| formula | space group | theory | result |
|---|---|---|---|
| Y4Ir3Ga | Pmm2 | r²SCAN | unscreened plasma energy of free electrons 2.71 eV; least unscreened plasma energy over polarisations 1.58 eV; lowest plasmon 12.87 eV; plasmonic quality −ε1/ε2 at 633 nm 0.13; sunlight absorbed by an opaque piece 40 %; daylight through a 10 nm film 22 % |
| Gd2In | P63/mmc | r²SCAN | unscreened plasma energy of free electrons 2.88 eV; least unscreened plasma energy over polarisations 2.52 eV; lowest plasmon 12.82 eV; plasmonic quality −ε1/ε2 at 633 nm 0.02; sunlight absorbed by an opaque piece 49 %; daylight through a 10 nm film 32 % |
| Mo2Nb3W2 | P-1 | r²SCAN | unscreened plasma energy of free electrons 7.27 eV; least unscreened plasma energy over polarisations 7.04 eV; lowest plasmon 10.79 eV; plasmonic quality −ε1/ε2 at 633 nm 0.19; sunlight absorbed by an opaque piece 32 %; daylight through a 10 nm film 18 % |
| Sc4CoCu2Zn | R-3m | r²SCAN | unscreened plasma energy of free electrons 4.03 eV; least unscreened plasma energy over polarisations 3.92 eV; lowest plasmon 13.35 eV; plasmonic quality −ε1/ε2 at 633 nm 0.01; sunlight absorbed by an opaque piece 44 %; daylight through a 10 nm film 39 % |
| Ge2HfZr | R-3m | r²SCAN | unscreened plasma energy of free electrons 2.90 eV; lowest plasmon 17.94 eV; sunlight absorbed by an opaque piece 48 %; daylight through a 10 nm film 23 %; width of hyperbolic range 0.00 eV; mean interband ε2 from 800 to 2500 nm 29 |
| As4CaLa3 | Pm-3m | r2SCAN+rVV10 | unscreened plasma energy of free electrons 2.85 eV; lowest plasmon 10.36 eV; sunlight absorbed by an opaque piece 67 %; daylight through a 10 nm film 57 %; mean interband ε2 from 800 to 2500 nm 7.9 |
| CuMgRu2Y4 | R-3m | r²SCAN | unscreened plasma energy of free electrons 4.26 eV; least unscreened plasma energy over polarisations 4.18 eV; lowest plasmon 11.98 eV; sunlight absorbed by an opaque piece 45 %; daylight through a 10 nm film 29 %; width of hyperbolic range 0.00 eV |
| AgMg6Pt5 | P2/m | r²SCAN | unscreened plasma energy of free electrons 6.07 eV; least unscreened plasma energy over polarisations 5.26 eV; lowest plasmon 15.65 eV; plasmonic quality −ε1/ε2 at 633 nm 0.68; sunlight absorbed by an opaque piece 29 %; daylight through a 10 nm film 27 % |
| IrRh3Sn4 | Pm | r²SCAN | unscreened plasma energy of free electrons 5.38 eV; least unscreened plasma energy over polarisations 3.39 eV; lowest plasmon 15.64 eV; plasmonic quality −ε1/ε2 at 633 nm 0.18; sunlight absorbed by an opaque piece 43 %; daylight through a 10 nm film 30 % |
| Sc2SnZr | P4/mmm | r²SCAN | unscreened plasma energy of free electrons 3.56 eV; least unscreened plasma energy over polarisations 3.40 eV; lowest plasmon 14.78 eV; sunlight absorbed by an opaque piece 45 %; daylight through a 10 nm film 31 %; width of hyperbolic range 0.00 eV |
| CeMgPt | P-62m | r²SCAN | unscreened plasma energy of free electrons 2.85 eV; least unscreened plasma energy over polarisations 2.55 eV; plasmonic quality −ε1/ε2 at 633 nm 0.34; sunlight absorbed by an opaque piece 41 %; daylight through a 10 nm film 31 %; mean interband ε2 from 800 to 2500 nm 38 |
| Ni2PdTe6 | P-31m | r2SCAN+rVV10 | unscreened plasma energy of free electrons 4.32 eV; lowest plasmon 18.14 eV; plasmonic quality −ε1/ε2 at 633 nm 0.66; sunlight absorbed by an opaque piece 30 %; daylight through a 10 nm film 24 %; width of hyperbolic range 0.00 eV |